Calculated properties

| Formula | Space group | System | Functional | Remark | Energy of substitution [eV] |
|---|---|---|---|---|---|
| PbMgSeTe | R3m | Ga substituting for Pb, 1 in 7 | r2SCAN+rVV10 | - | 0.99 |
| ordered Cd0.5Hg0.5S0.5Se0.5 | R3m, no. 160 | Bi(Cd), substitution level 1/7 | DFT-PBEsol | - | 1.53 |
| In2GaP2As | P3m1 | Hg substituting for In (site 4 of 4), 1 in 12 | PET-OMat-S (machine-learned potential) | - | 1.26 |
| 4H-Ge | P63/mmc, no. 194 | Sb(Ge) (site 1 of 2), substitution level 1/32 | DFT-PBE | doubtful | 0.49 |